We ran r2SCAN+rVV10 on r2SCAN geometries on cleavage fracture on (311) planes in MgAl2O4 (Fd-3m) (spinel structure, a cut that shares one atomic plane's atoms between the two sides, with O outermost on both sides) (remark: not checked against measurements; this cut was chosen for its relaxed work, and a flat one may break fewer bonds) and found that its peak traction (in rigid separation, estimated at r2SCAN's peak opening) is 40.0 GPa.
We ran PBEsol on rescaled r2SCAN geometries on cleavage fracture on (100) planes in SrTiO3 (Pm-3m) (cubic perovskite structure, cut between atomic planes 1.95 Å apart, with Sr and O outermost on one side and Ti and O on the other) (remark: not checked against measurements; in r2SCAN the structure is unstable, or nearly so, even before it's strained) and found that its peak traction (in rigid separation, estimated at r2SCAN's peak opening) is 20.5 GPa.